When LiLaCdSb$_2$ (space group Pmmm) is calculated with AM05, the electronic density of states near the Fermi level (within about 0.2 eV) is 0.369 states/eV per atom, the G$_{Hill}$ is 27.21 GPa, the Hill-averaged Young's modulus is 69.68 GPa, the VRH Poisson's ratio is 0.280, the polycrystalline longitudinal sound velocity is 3.698 km s⁻¹ and the aggregate shear-wave velocity V$_S$ is 2.043 km s⁻¹.
When a 2D form of NbSSe is calculated with RPBE+SOC, the electronic density of states near the Fermi level (within about 0.2 eV) is 0.926 states/eV per atom.
When NbNi3 (space group Pmmn) (-1% biaxial strain in the (001) plane) is calculated with DFT-PBEsol, the electronic density of states near the Fermi level (within about 0.2 eV) is 0.660 states/eV per atom.
When PdIn$_3$ (space group P6$_3$/mmc) is calculated with DFT (LDA) (remark: doubtful), the electronic density of states near the Fermi level (within about 0.2 eV) is 0.462 states/eV per atom.
We ran vdW-DF-cx on cubic Laves phase HfNi$_2$ and found that its electronic density of states near the Fermi level (within about 0.2 eV) is 0.649 states/eV per atom.
When face-centered cubic aluminium is calculated with DFT-PBE, the electronic density of states near the Fermi level (within about 0.2 eV) is 0.384 states/eV per atom, the avg. Fermi velocity v$_F$ is 15.10 10⁵ m/s, the G$_{Hill}$ is 31.07 GPa, the Hill-averaged Young's modulus is 82.47 GPa, the elastic tensor component C$_{11}$ is 114.2 GPa and the elastic tensor component C$_{12}$ is 62.35 GPa. Measurements on Al (Fm-3m) find a shear modulus of 26 GPa (fcc), a Young's modulus of 70 GPa (fcc), a C11 of 108 GPa (fcc) and a C12 of 62.2 GPa (single crystal, 293 K, isothermal).
When Mo$_2$Ag$_2$Cu (space group I4mm) is calculated with DFT-PBE, the electronic density of states near the Fermi level (within about 0.2 eV) is 0.774 states/eV per atom.
When TaMoSe$_4$ (space group P2/m) (under an applied pressure of 1 GPa) is calculated with r2SCAN+rVV10, the electronic density of states near the Fermi level (within about 0.2 eV) is 0.513 states/eV per atom.